Computed values

With r2SCAN, we obtain for a neutral Ti-on-Hf antisite in HfTi2N3 (P4/nmm) (48-atom cell) a density of states within about 0.4 eV of the Fermi level of 0.395 states/eV per atom.

With r2SCAN+SOC, we obtain for trigonal Bi3Pt2Te (#147) a density of states within about 0.4 eV of the Fermi level of 0.453 states/eV per atom.

With r2SCAN, we obtain for neutral antisite gallium on the tantalum sublattice (Ga_Ta) (14-fold site) in orthorhombic GaTa5B2 (#69) (32-atom cell) a density of states within about 0.4 eV of the Fermi level of 0.354 states/eV per atom.

Calculations on In substituting for Mg in antiperovskite MgCo3C (Pm-3m) (25% In) with HISS (remark: doubtful: the cells may be in different spin or electronic states, so their differences needn't come from the stated change) yield a density of states within about 0.4 eV of the Fermi level of 0.295 states/eV per atom, a spin polarisation near the Fermi level of -59.69 %, a net spin moment of the cell of 22.28 μB and a largest spin moment on one atom of 1.900 μB.

With HSE06, we obtain for trigonal Pd2HfP2 (#164) a density of states within about 0.4 eV of the Fermi level of 0.479 states/eV per atom.

With vdW-DF-cx, we obtain for tetragonal In7Pt2Ca (#139) a density of states within about 0.4 eV of the Fermi level of 0.358 states/eV per atom.

With r2SCAN, we obtain for a neutral vacant ruthenium site (Vac_Ru) in tetragonal RuFeLaGe2 (#119) (25-atom cell) a density of states within about 0.4 eV of the Fermi level of 0.705 states/eV per atom, a spin polarisation near the Fermi level of -21.48 %, a net spin moment of the cell of 9.567 μB and a largest spin moment on one atom of 2.347 μB.

With r2SCAN, we obtain for tetragonal Cu4Ag3 (#107) a density of states within about 0.4 eV of the Fermi level of 0.278 states/eV per atom.

Calculations on a tin substitutional on molybdenum (Sn_Mo) in trigonal MoP (#156) (1 in 18) with r2SCAN yield a density of states within about 0.4 eV of the Fermi level of 0.418 states/eV per atom.

Calculations on Cd substituting for In in Ti4InN2S (P-6m2) (1 in 4) with PBEsol yield a density of states within about 0.4 eV of the Fermi level of 0.466 states/eV per atom.

With WC, we obtain for a titanium substitutional on palladium (Ti_Pd) (11-fold site) in trigonal Pd2Ge (#157) (1 in 18) a density of states within about 0.4 eV of the Fermi level of 0.357 states/eV per atom.

With r2SCAN+SOC, we obtain for a neutral Ca-on-In antisite in Ca5InSi2 (Fmmm) (32-atom cell) a density of states within about 0.4 eV of the Fermi level of 0.487 states/eV per atom.

Calculations on an antimony substitutional on carbon (Sb_C) (site 1 of 3) in triclinic Cu2C3S3 (#2) (1 in 12) with r2SCAN+SOC yield a density of states within about 0.4 eV of the Fermi level of 0.268 states/eV per atom.

Calculations on a gallium substitutional on tin (Ga_Sn) in cubic antiperovskite SnBa3N (1 in 8) with v2-sregTM yield a density of states within about 0.4 eV of the Fermi level of 1.184 states/eV per atom.

With MN15-L, we obtain for CaScAu4Al2 (R-3m) a density of states within about 0.4 eV of the Fermi level of 0.383 states/eV per atom.

With r2SCAN, we obtain for Sc substituting for Nb in Ta3NbW4 (Pmmm) (1 in 4) a density of states within about 0.4 eV of the Fermi level of 0.796 states/eV per atom.

With r2SCAN, we obtain for a neutral vacant zirconium site (Vac_Zr) in cubic Cu4NiZr (#216) (24-atom cell) a density of states within about 0.4 eV of the Fermi level of 0.530 states/eV per atom.

Calculations on a neutral vacant zinc site (Vac_Zn) (next to 2 Co) in orthorhombic Zn4CoZr (#51) (24-atom cell) with LDA yield a density of states within about 0.4 eV of the Fermi level of 0.599 states/eV per atom.

With HSE06, we obtain for Fe substituting for Al (site 5 of 7) in WAl4 (P1) (1 in 24) a density of states within about 0.4 eV of the Fermi level of 0.230 states/eV per atom, a spin polarisation near the Fermi level of 8.00 %, a net spin moment of the cell of 3.423 μB and a largest spin moment on one atom of 3.291 μB.

With BEEF-vdW, we obtain for Ba2WAlO6 (I4/mmm) a density of states within about 0.4 eV of the Fermi level of 0.470 states/eV per atom.

With r2SCAN+rVV10, we obtain for a tantalum substitutional on scandium (Ta_Sc) (site 1 of 2) in monoclinic SnSc6Se5 (#12) (1 in 24) a density of states within about 0.4 eV of the Fermi level of 0.509 states/eV per atom.

With r2SCAN+rVV10, we obtain for a silver substitutional on iridium (Ag_Ir) (next to 6 Ir and 6 Ta) in tetragonal Ir5Ta4 (#139) (1 in 15) a density of states within about 0.4 eV of the Fermi level of 0.640 states/eV per atom.

With r2SCAN, we obtain for Co substituting for Pd (6-fold site) in Pd2Ge3 (Pnma) (6.25% Co) a density of states within about 0.4 eV of the Fermi level of 0.267 states/eV per atom.

Calculations on a niobium substitutional on titanium (Nb_Ti) (site 2 of 2) in hexagonal GaTi4C2Se (#187) (1 in 16) with r2SCAN+SOC yield a density of states within about 0.4 eV of the Fermi level of 0.321 states/eV per atom.

Calculations on tetragonal Ru4Ba4AsP3 (#107) with r2SCAN yield a density of states within about 0.4 eV of the Fermi level of 0.574 states/eV per atom, a shear modulus (Hill average) of 19.65 GPa, a Young's modulus (Hill average) of 50.12 GPa, an energy of mixing from BaRuP and BaRuAs in the P4/nmm structure of 1.571 meV/atom and a Poisson's ratio (Hill average) of 0.275.

With OFR2, we obtain for a tin substitutional on aluminum (Sn_Al) (site 1 of 6) in trigonal Al6Cu3Rh (#156) (1 in 18) a density of states within about 0.4 eV of the Fermi level of 0.216 states/eV per atom.

Calculations on D03 YMg3 (#225) with r2SCAN yield a density of states within about 0.4 eV of the Fermi level of 0.430 states/eV per atom.

With HSEsol, we obtain for a neutral zinc interstitial (Zn_i) in hexagonal Zn3Ir2Ti3 (#189) (24-atom cell) a density of states within about 0.4 eV of the Fermi level of 0.420 states/eV per atom.

Calculations on B2 NiMn (Pm-3m) with PBEsol yield a density of states within about 0.4 eV of the Fermi level of 0.803 states/eV per atom, a spin polarisation near the Fermi level of -40.83 % and a largest spin moment on one atom of 3.425 μB.

With HSE06, we obtain for orthorhombic In4Bi5AgAu6 (#69) a density of states within about 0.4 eV of the Fermi level of 0.321 states/eV per atom.

Calculations on tetragonal ZnSr2Ba2 (#139) with r2SCAN+D3(BJ) yield a density of states within about 0.4 eV of the Fermi level of 1.087 states/eV per atom.

Calculations on Ti2MoSb (P4/mmm) with AM05 yield a density of states within about 0.4 eV of the Fermi level of 0.737 states/eV per atom.